Computed values

| crystal | space group | system | theory | remark | result |
|---|---|---|---|---|---|
| SiF2 adsorbed on Si-terminated NbSi2(10-12) | - | - | detailed balance with unit sticking on r²SCAN+rVV10//rev-vdW-DF2 | the same calculation in rev-vdW-DF2 missed its lab check on binding energies | log10 of the rate constant for desorption in s⁻¹ at 200 °C -5.5; log10 of the rate constant for desorption in s⁻¹ at 300 °C -1.7; log10 of the rate constant for desorption in s⁻¹ at 400 °C 0.9 |
| clean W(110) | - | reaction C5H13O2Si* → C3H7* + C2H6O2Si* at a full inhibitor layer of trimethoxy(propyl)silane (bound by Si(nPr)(OMe)3 → SiC5H13O2* + CH2O* + ½ H2; 2.0 per nm²), 1.48 nm² cell | RPBE//r²SCAN+rVV10 | r2SCAN+rVV10 missed its lab check on layers' densities and losses; the products may lie far above their lowest places | E_rxn, adsorbed final state 1.14 eV |
| TiN | Fm-3m | in tension along [110], other stresses relaxed | RPBE | past the first instability in r2SCAN | σ_true (tension, ε = 30%) 48.0 GPa; σ_true (tension, ε = 32.5%) 48.1 GPa; σ_true (tension, ε = 35%) 48.0 GPa; σ_true (tension, ε = 37.5%) 47.6 GPa; σ_true (tension, ε = 40%) 47.1 GPa |
| the reaction Ru(CH2CHCHCH2)(PhEt)* → Ru(CH2CHCHCH)(PhEt)* + H* on Ru(0001) | - | PhEt: ethylbenzene | rev-vdW-DF2 | this method puts whole depositions too far uphill | reaction energy at infinite separation of the adsorbed species -0.86 eV |